crystal, space group, functional, electronic permittivity, refractive index, birefringence, reflectance below the gap, electronic polarisability [Å³ per formula unit]
AgP15, No. 2, HSE06, 9.12, 3.02, 0.625, 0.253, 56.6